## LiBeN (P21/c), interstitial N
r2SCAN with HSE06 band edges results
ε(-/3-) − E_v: 3.63 eV
E_c − ε(-/3-): 0.27 eV

## Bi2O2Se (I4/mmm), missing O atom
HSE06 results
remark: further charges may be stable
ε(2+/+) − E_v: 1.08 eV
E_c − ε(2+/+): 0.00 eV
ε(+/0) − E_v: 1.08 eV
E_c − ε(+/0): 0.00 eV

## Sr4RuO6 (R-3c), (10-11) surface, outermost layer Sr, subsurface O, from the bulk band edges
r2SCAN results
ionisation energy: 2.7 eV

## Gd3Y13O24 (C2), (001) surface, outermost layer YO2, subsurface Y2O, from the bulk band edges
r2SCAN results
E_vac − E_CBM: 0.8 eV